Compound, System, Method, Remark, ²H QCC (C_Q) [MHz], Electric field gradient asymmetry parameter
amorphous InGaZnO4, "H atom (neighbours In at 1.75 Å (which has 4 O), Zn at 1.99 Å (3 O); nearest O at 2.54 and 2.60 Å) at an O vacancy holding one H (charge -1; as H on metal; the missing O was bonded to 3 In and 1 Zn; nearest metals Zn at 1.6 Å, In at 2.0 Å, In at 2.3 Å, In at 2.5 Å and Ga at 3.6 Å)", r2SCAN, "such values missed their lab check, which had only other elements; a learned potential made the glass; metals trap two of the electrons, and in HSE06 such forms are almost never as stable as charge +1", 0.053, 0.17